{"formula": "In4Se3S", "sg": "P3m1", "case": "+2% biaxial strain in the (0001) plane, other dimensions held", "xc": "MACE-MPA-0+D3(BJ) (machine-learned potential)", "energy relative to the unstrained cell [meV/atom]": 6.678, "mean in-plane stress, positive in tension [GPa]": 1.730}
{"formula": "KSrCO3F", "sg": "No. 187", "case": "+1% biaxial strain in the (0001) plane", "xc": "DFT (PBE)", "energy relative to the unstrained cell [meV/atom]": 0.772, "mean in-plane stress, positive in tension [GPa]": 1.012}
{"formula": "IrMoO5", "sg": "No. 38", "case": "-0.8% biaxial strain in the (001) plane", "xc": "PET-OMat-S (machine-learned potential)", "energy relative to the unstrained cell [meV/atom]": 2.735, "mean in-plane stress, positive in tension [GPa]": -4.180}
{"formula": "In2AlAsSb2", "sg": "No. 44", "case": "-4.5% biaxial strain in the (001) plane", "xc": "DFT-LDA", "remark": "doubtful", "energy relative to the unstrained cell [meV/atom]": 31.49}
{"formula": "WMo3Te8", "sg": "No. 25", "case": "+2% biaxial strain in the (010) plane, other dimensions held", "xc": "rev-vdW-DF2", "energy relative to the unstrained cell [meV/atom]": 9.626, "mean in-plane stress, positive in tension [GPa]": 2.899}
{"formula": "Co3PtGeSi3", "sg": "R3", "case": "+2.4% biaxial strain in the (0001) plane, other dimensions held", "xc": "PET-MAD-S 1.6 (machine-learned potential)", "energy relative to the unstrained cell [meV/atom]": 13.59, "mean in-plane stress, positive in tension [GPa]": 6.807}
{"formula": "CaMg4Y", "sg": "No. 187", "case": "+1.6% biaxial strain in the (0001) plane, other dimensions held", "xc": "r2SCAN meta-GGA", "remark": "doubtful: it includes the strain energy of another functional's geometry", "energy relative to the unstrained cell [meV/atom]": -0.581}
{"formula": "marcasite-type osmium diphosphide", "sg": "No. 58", "case": "+1.6% uniaxial strain along [010]", "xc": "CHGNet 0.3.0+D3(BJ) (machine-learned potential)", "energy relative to the unstrained cell [meV/atom]": 1.043, "uniaxial stress, positive in tension [GPa]": 1.720}
{"formula": "rhombohedral lithium metaniobate", "sg": "No. 161", "case": "-1.5% uniaxial strain along [11-20]", "xc": "r2SCAN meta-GGA", "energy relative to the unstrained cell [meV/atom]": 1.323, "uniaxial stress, positive in tension [GPa]": -2.685}
{"formula": "SrCdZnAs2", "sg": "P3m1", "case": "+2% biaxial strain in the (0001) plane", "xc": "DFT (PBEsol)", "energy relative to the unstrained cell [meV/atom]": 6.388, "mean in-plane stress, positive in tension [GPa]": 2.046}
{"formula": "zinc-blende ZnS", "sg": "F-43m", "case": "-1% biaxial strain in the (001) plane", "xc": "DFT (PBE)", "energy relative to the unstrained cell [meV/atom]": 0.966, "mean in-plane stress, positive in tension [GPa]": -0.846}
{"formula": "β-GaAlO3", "sg": "No. 12", "case": "+2.4% biaxial strain in the (010) plane", "xc": "PET-MAD-S 1.6 (machine-learned potential)", "energy relative to the unstrained cell [meV/atom]": 14.97, "mean in-plane stress, positive in tension [GPa]": 9.836}
{"formula": "GeSi3", "sg": "No. 44", "case": "+1.5% biaxial strain in the (010) plane, other dimensions held", "xc": "Tersoff (force field)", "energy relative to the unstrained cell [meV/atom]": 6.442, "mean in-plane stress, positive in tension [GPa]": 3.235}
{"formula": "Pb2SeSO6", "sg": "No. 6", "case": "+1% biaxial strain in the (010) plane", "xc": "DFT (PBEsol)", "energy relative to the unstrained cell [meV/atom]": 0.868, "mean in-plane stress, positive in tension [GPa]": 1.010}
{"formula": "BaSrHf2O6", "sg": "No. 225", "case": "+1.6% biaxial strain in the (110) plane", "xc": "MACE-MPA-0 (machine-learned potential)", "energy relative to the unstrained cell [meV/atom]": 7.167, "mean in-plane stress, positive in tension [GPa]": 4.800}
{"formula": "Co3Cu2", "sg": "No. 164", "case": "+3.6% uniaxial strain along [0001]", "xc": "MEAM (force field)", "energy relative to the unstrained cell [meV/atom]": 10.13, "uniaxial stress, positive in tension [GPa]": 7.839}